Simulation summary

underdense amorphous InGaZnO4 of density 4.75 g/cm³, In atom (neighbours O at 2.13, 2.15, 2.24 and 2.26 Å; H at 1.86 Å; nearest metal Zn at 3.11 Å; 1.86 Å from the defect) at interstitial H (charge -1; as H on metal; nearest metals In at 1.9 Å, Zn at 1.9 Å, In at 2.3 Å, Ga at 3.1 Å and In at 3.3 Å) by LAK ΔSCF on r2SCAN geometries (remark: not checked against measurements; a learned potential made the glass; usually not the lowest form at this charge; includes a lasting rearrangement of the glass; without the cell's charged background, about 0.2 eV higher per unit of positive charge) -> core-level In 3d binding-energy shift (relative to its element's mean in the defect-free film) 0.56 eV